Y$_4$N$_2$Br$_5$Cl (space group Cm, no. 8)
functional: r²SCAN+D3(BJ)-ATM
formation energy from the elements: -2.32 eV atom⁻¹

Cr3Fe3Ir2N2 (space group Fmmm)
functional: GGA-PBEsol
remark: doubtful
formation energy from the elements: -0.25 eV atom⁻¹

TiCuB (space group Cmcm, no. 63)
functional: GGA-PBEsol
V/N: 10.6 A^3/atom

Rb$_2$Zn$_2$OSe$_2$ (space group C2/m, no. 12), -2% uniaxial deformation along [100]
functional: r²SCAN
strain energy: 2.766 meV/atom
uniaxial stress (tension positive): -1.855 GPa

Mg$_3$CdB$_8$ (space group P6/mmm, no. 191)
functional: vdW-DF-cx
DOS near E$_F$ (about ±0.4 eV): 0.214 states/eV per atom

Ga3AlN4 (space group I-42m), -1.5% uniaxial strain along [001]
functional: CHGNet 0.3.0 (machine-learned potential)
lowest ω$_{opt}$(Γ) (< 0 if imaginary): 172.1 cm^-1

CsRbHgTe (space group F$\bar{4}$3m, no. 216)
functional: SCAN
hole effective mass (harmonic mean over directions): 0.960 m_0

TlCu$_2$InCl$_6$ (space group R$\bar{3}$, no. 148), under 2 GPa pressure
functional: GGA-PBEsol
remark: without LO-TO splitting
highest optical phonon frequency at Γ: 302 cm^-1

YTiNb2Ge2 (space group P4mm)
functional: r²SCAN
formation energy from the elements: -0.59 eV atom⁻¹

B11 TiAu (space group P4/nmm)
functional: HSE03
calculated band gap: 0.00 eV

Mg$_2$Pb$_4$S$_5$Se (space group Pmm2, no. 25)
functional: BEEF-vdW
remark: doubtful
hole effective mass (harmonic mean over directions): 0.433 m_0

BeCuGaTe$_3$ (space group Cm, no. 8)
functional: HSE
V/N: 25.8 A^3/atom